{"compound": "Co1 Si4", "space_group": "P3_121, No. 152", "system": "Ni replacing Co (Ni_Co), sublattice concentration 1/6", "method": "HSE06", "substitution energy [eV]": 0.2}
{"compound": "F6 Sn1 Sr1", "space_group": "R-3, No. 148", "system": "Ga replacing Sn (Ga_Sn), sublattice concentration 1/4", "method": "HSE06", "remark": "doubtful: it includes the strain energy of another functional's geometry", "substitution energy [eV]": 4.0}
{"compound": "La3RhPt2In3", "space_group": "P31m", "system": "Al substituting for In, 1 in 9", "method": "PBEsol", "density of states within about 0.4 eV of the Fermi level [states/eV per atom]": 0.661}
{"compound": "Ir2Rh", "space_group": "P4/mmm", "method": "SG4", "density of states within about 0.2 eV of the Fermi level [states/eV per atom]": 1.064}
{"compound": "Ti6In6P2N", "space_group": "C2/m", "method": "PET-OMAD-S (machine-learned potential)", "energy of formation [eV per atom]": -0.7}
{"compound": "Ag3Te", "space_group": "P63/mmc", "system": "(0001) surface, 9.5 Å film", "method": "r²SCAN", "work function [eV]": 4.2}
{"compound": "Hf1 O8 Si1 Ti2", "space_group": "Imm2, No. 44", "method": "LDA", "hole mass (harmonic mean over directions) [m_e]": 1.913}
{"compound": "O4 Sc1 V1", "space_group": "Cmcm, No. 63", "system": "Ti replacing vanadium (Ti_V), sublattice concentration 1/6", "method": "HSE06", "substitution energy [eV]": 1.7}
{"compound": "Cu2 Si2 Yb1", "space_group": "I4/mmm, No. 139", "method": "HISS", "computed band gap [eV]": 0.0, "lab value": "band gap 0 eV (ThCr2Si2 type, a metal, no gap)"}
{"compound": "Ni1 Rh5", "space_group": "P4/mmm, No. 123", "method": "r²SCAN", "density of states within about 0.2 eV of the Fermi level [states/eV per atom]": 1.379}
{"compound": "Ag3 Ba1 Sb2", "space_group": "P-1, No. 2", "method": "PBEsol", "density of states within about 0.4 eV of the Fermi level [states/eV per atom]": 0.240}
{"compound": "Ag1 O4 V1 Zn1", "space_group": "I-4, No. 82", "method": "PBEsol+U", "remark": "doubtful", "hole mass (harmonic mean over directions) [m_e]": 6.223}